DFT results

the reaction HCOOH* → COOH* + H* on Rh(111) precovered with 3.0 CH2CHCH2 per nm², 1.01 nm² cell by harmonic transition-state theory on rev-vdW-DF2 (remark: this method missed its lab check on clean surfaces' barriers; any barrier to entering the layer is left out) => log10 of the reactive uptake coefficient at 300 °C, excluding site blocking by the layer -1.3
the reaction NH3* → NH2* + H* on Mo(110) precovered with 8.9 Cl per nm², 1.12 nm² cell by harmonic transition-state theory on rev-vdW-DF2 (remark: this method missed its lab check on clean surfaces' barriers; the barrier may be too high, as the path starts above the reactants' lowest state) => log10 of the reactive uptake coefficient at 300 °C, excluding site blocking by the layer -10.6
reaction Ru(PhEt)(chd)* → Ru(cyclo[CH2CHCHCHCHCH])(PhEt)* + H* on Ru(0001) precovered with 10.1 H per nm², 1.59 nm² cell, PhEt: ethylbenzene, chd: 1,3-cyclohexadiene by harmonic transition-state theory on optB88-vdW//rev-vdW-DF2 (remark: the same calculation in rev-vdW-DF2 missed its lab check on clean surfaces' barriers; the search may have missed a lower arrangement of the layer; any barrier to entering the layer is left out; may be too fast, as any rise to the separated fragments isn't counted) => log10 of the reactive uptake coefficient at 300 °C, excluding site blocking by the layer -0.2
reaction Cu(acac)2* → Cu(acac)* + acac* on Al-terminated θ-CuAl2(001) precovered with 1.6 CH3CH(CH2)CH3 per nm², 1.83 nm² cell, acac: acetylacetonate by harmonic transition-state theory on rev-vdW-DF2 (remark: this method missed its lab check on clean surfaces' barriers; the surface itself rearranges; counts from the reactant's rearranged layer; no saddle, as the path falls straight to the products; may be too fast, as any rise to the separated fragments isn't counted) => log10 of the reactive uptake coefficient at 300 °C, excluding site blocking by the layer 0.0
reaction Ir(MeCp)(chd)* → Ir(cyclo[C(CH2)CHCHCHCH])(chd)* + H* on Ir(111) precovered with 7.4 O per nm², 1.61 nm² cell, chd: 1,3-cyclohexadiene by harmonic transition-state theory on optB88-vdW//rev-vdW-DF2 (remark: the same calculation in rev-vdW-DF2 missed its lab check on clean surfaces' barriers; the barrier may be too high, as the path starts above the reactants' lowest state; any barrier to entering the layer is left out; may be too fast, as any rise to the separated fragments isn't counted) => log10 of the reactive uptake coefficient at 300 °C, excluding site blocking by the layer -4.9
reaction Mo(N(CH3)2)4* → Mo(N(CH3)2)3* + N(CH3)2* on Si-terminated tetragonal MoSi2(112) precovered with 6.1 Cl per nm², slab area 1.65 × 10⁻¹⁴ cm² per cell by harmonic transition-state theory on r²SCAN+rVV10//rev-vdW-DF2 (remark: the same calculation in rev-vdW-DF2 missed its lab check on clean surfaces' barriers; the surface itself rearranges; the layer rearranges into a higher form than its reference, and a lower one may exist; the search may have missed a lower arrangement of the layer; may include a further rebuilding of the surface; any barrier to entering the layer is left out; may be too fast, as any rise to the separated fragments isn't counted) => log10 of the reactive uptake coefficient at 300 °C, excluding site blocking by the layer -10.8